{"compound": "Nb", "space_group": "Im-3m", "system": "in shear on (112) along [11-1], other stresses relaxed", "method": "DFT (r2SCAN)", "remark": "the structure may change to another form before the highest stress", "Nb–Nb distance for the most elongated Nb–Nb neighbor pair under 8.8% shear strain [Å]": 3.030, "Nb–Nb distance for the most elongated Nb–Nb neighbor pair under 10.5% shear strain [Å]": 3.059, "Nb–Nb distance for the most elongated Nb–Nb neighbor pair under 14% shear strain [Å]": 3.112, "Nb–Nb distance for the most elongated Nb–Nb neighbor pair under 17.5% shear strain [Å]": 3.163, "Nb–Nb distance for the most elongated Nb–Nb neighbor pair under 21% shear strain [Å]": 3.215, "Nb–Nb distance for the most elongated Nb–Nb neighbor pair under 24.5% shear strain [Å]": 3.269}